{"formula": "Ti15Sn4WO40 (1-10)", "sg": "P1, No. 1", "xc": "DFT (r2SCAN)", "E_surf [J m-2]": 1.17}
{"formula": "trirutile Cr2TeO6", "xc": "hybrid DFT (HSE06)", "largest atom-resolved magnetic moment [μ_B]": 2.42, "saturation magnetization [T]": 0.00, "energy change from FM to the most stable non-FM ordering [meV per magnetic atom]": -24, "lab value": "ordered moment = 2.5 μB (tetragonal, for Cr, neutron diffraction)"}
{"formula": "BaAg2O2", "sg": "I41/amd, No. 141", "case": "neutral O vacancy, O-rich", "xc": "r2SCAN+rVV10", "formation energy E_f [eV]": 3.01}
{"formula": "NiCuZnAl (110)", "sg": "F-43m, No. 216", "xc": "the study of adsorption in HSE06 (starting from r2SCAN's structures)", "energy of hydrogen adsorption with the Heyd–Scuseria–Ernzerhof (HSE06) functional [eV]": -0.34}
{"formula": "AlB2-type calcium diboride", "case": "face: (0 0 1)", "xc": "r2SCAN+rVV10", "remark": "with most of the surface rearranged", "{0001} Wulff area fraction [%]": 0.0}
{"formula": "LiVO2", "sg": "P63/mmc", "xc": "the study of doping limits (r2SCAN, against HSE06's band edges)", "EF − EV at the p-type doping limit [eV]": -0.69, "n-type Fermi-level pinning position below the conduction band edge [eV]": -0.42}
{"formula": "RhAlSb", "sg": "F-43m, No. 216", "xc": "DFT-PBEsol", "E_f [eV atom⁻¹]": -0.55}
{"formula": "Ti2TaC3", "sg": "C2/m", "xc": "DFT (r2SCAN)", "atomic volume [Å3/atom]": 10.5}
{"formula": "ordered HgGe0.5Si0.5P2", "sg": "I-42m, No. 121", "xc": "r2SCAN+rVV10", "magnetic moment per atom [μ_B/atom]": 0.00}
{"formula": "Ti2PdHg", "sg": "P4/nmm, No. 129", "xc": "DFT (r2SCAN)", "density ρ [g/cc]": 9.66, "E_hull (compound itself excluded from the hull) [meV per atom]": 39, "E_coh [eV atom⁻¹]": 3.79, "density of states at the Fermi energy [per eV per atom]": 0.64}
{"formula": "Tb6Zr6N11", "sg": "P-31m, No. 162", "xc": "DFT (r2SCAN)", "E_f [eV atom⁻¹]": -1.87}
{"formula": "LiBiO2(OH)2", "sg": "C2/m, No. 12", "case": "scheme: MBD-FI, parts: layers", "xc": "HSE06 without dispersion (on r2SCAN+D4's structures)", "HSE06 exfoliation energy without dispersion correction [meV/Å²]": 28.9}
{"formula": "Ba2GaSbO6 (211)", "sg": "Fm-3m, No. 225", "xc": "DFT (r2SCAN)", "E_surf [J m-2]": 1.20}
{"formula": "gallium arsenate", "sg": "Pnma, No. 62", "xc": "hybrid DFT (HSE06)", "calculated lowest direct bandgap [eV]": 4.74, "calculated electronic band gap Eg with SOC included [eV]": 4.65, "density ρ [g/cc]": 5.05, "E_hull (compound itself excluded from the hull) [meV per atom]": 49, "lab value": "GaAsO4 (hexagonal, P3121): density = 4.2 g/cm³ (calculated from X-ray cell)"}
{"formula": "BaAl2C2", "sg": "P21/m", "case": "(10-2) surface", "xc": "DFT (r2SCAN)", "E_surf [J m-2]": 1.07}
{"formula": "Tm6GaSb2", "sg": "P-62m", "xc": "DFT (r2SCAN)", "atomic volume [Å3/atom]": 26.2}
{"formula": "TiS5", "sg": "Cmcm", "xc": "r2SCAN+rVV10", "atomic volume [Å3/atom]": 20.3}
{"formula": "Cs2ZnO2", "sg": "I4/mmm, No. 139", "xc": "r2SCAN+rVV10", "atomic volume [Å3/atom]": 26.0}
{"formula": "Li2CoN", "sg": "C2/m", "xc": "DFT (r2SCAN)", "atomic volume [Å3/atom]": 11.5}
{"formula": "ordered Ta0.75Nb0.25As (001)", "sg": "Pmm2, No. 25", "xc": "RPBE", "nitrogen adsorption energy calculated with the RPBE functional [eV]": -1.51}
{"formula": "beryllium pyrophosphate", "sg": "Pnma, No. 62", "xc": "DFT (r2SCAN)", "ion-clamped dielectric constant (r²SCAN)": 2.44}
{"formula": "ullmannite-type IrSbS (211)", "xc": "r2SCAN+rVV10", "remark": "may be polar", "E_surf [J m-2]": 1.83}
{"formula": "CaPdZnSi2 (112)", "sg": "I-4m2, No. 119", "xc": "DFT (r2SCAN)", "work function [eV]": 4.28}
{"formula": "Sc2Ge3Cl12", "sg": "P31m, No. 157", "xc": "r2SCAN+rVV10", "E_f [eV atom⁻¹]": -1.64}
{"formula": "ordered Rh2Cd0.5Zn0.5Te", "sg": "I4/mmm, No. 139", "xc": "DFT (r2SCAN)", "bulk modulus B [GPa]": 41}
{"formula": "SrTi3Sb4", "sg": "Fmmm, No. 69", "xc": "DFT (r2SCAN)", "density ρ [g/cc]": 6.28, "E_hull (compound itself excluded from the hull) [meV per atom]": -23, "E_coh [eV atom⁻¹]": 3.99, "density of states at the Fermi energy [per eV per atom]": 0.35}
{"formula": "Hf2ReIr (201)", "sg": "P4/mmm, No. 123", "xc": "DFT (r2SCAN)", "E_surf [J m-2]": 2.85}
{"formula": "In3W4Se11", "sg": "P321", "case": "(0001) surface", "xc": "r2SCAN+rVV10", "E_surf [J m-2]": 0.19}
{"formula": "Hf2Cu2Ga3", "sg": "Cmcm, No. 63", "xc": "DFT (r2SCAN)", "E_f [eV atom⁻¹]": -0.42}
{"formula": "PtGe2Te2I4", "sg": "P-3m1, No. 164", "xc": "rev-vdW-DF2", "E_f [eV atom⁻¹]": -0.32}
{"formula": "GaZr4P2Te4", "sg": "P2/m, No. 10", "xc": "DFT (r2SCAN)", "bulk modulus B [GPa]": 42}
{"formula": "NiZnAs", "sg": "P-42m, No. 111", "case": "interstitial H atom", "xc": "DFT (r2SCAN)", "binding energy (BE) of one additional H atom [eV]": -0.82, "volume occupied by a single inserted H atom [Å³]": 3.7, "Δμ_tot of the cell upon incorporation of a single H atom [μ_B]": 0.00}